Calculated properties

Task: estimate the PBEsol ΔSCF on r2SCAN+rVV10 geometries result for a surface W atom (bonded to 10 W, and to C of the adsorbate; level with the adsorbate-free surface's top heavy atom) beside intact adsorbed Ta(NMe2)5 on bare W(110) (coverage 0.88 per nm²) (remark: its lab check passed, but had no case like this; partly dissociated, with a bond stretched by over 18%; at best metastable, as a reacted form is lower).
Answer: W 4f7/2 binding energy (referenced to the Fermi level, calibrated to one measured line) 31.19 eV and W 4f7/2 BE shift from the substrate signal -0.20 eV